Calculated properties

orthorhombic LaPdSn2 (Cmcm), (110)-oriented surface
functional: r2SCAN
remark: on (110), next to La and Sn
dissociative adsorption barrier of gas-phase H2 (r2SCAN): 0.072 eV
Ea(H2* dissociation, r2SCAN): 0.23 eV
transition-state (TS) energy for H2 splitting at the r2SCAN level: 0.07 eV
r2SCAN energy of H2 fragments coadsorbed on neighboring sites: -0.18 eV

orthorhombic LaNd2Co (Pnma)
functional: r2SCAN
remark: 4f moments left out
magnetic moment: 0.1 μB per atom